{"compound": "Y12Fe6Al", "space_group": "Im-3", "method": "r2SCAN", "elastic constant (C11) [GPa]": 87.2, "elastic constant (C12) [GPa]": 37.5, "elastic constant (C44) [GPa]": 31.0}
{"compound": "BiPrO2Cl2", "space_group": "P4mm, tetragonal", "method": "r2SCAN", "mean electron mass [electron masses]": 0.35}
{"compound": "KSrMnBr6", "space_group": "P-31c", "method": "r²SCAN+U+rVV10", "site moments (Mn) [μB]": 4.17, "site moments (Br) [μB]": -0.05}
{"compound": "cesium gadolinium telluride CsGdTe4", "space_group": "P4/nbm, tetragonal", "method": "r²SCAN+rVV10 shifted to the HSE06 gap", "theoretical onset above band gap [eV]": 0.96, "onset of direct absorption at 10 per μm [eV]": 1.89, "direct absorption at 589 nm [per μm]": 16, "efficiency of an ideal solar cell 0.5 μm thick by direct absorption [%]": 11.7}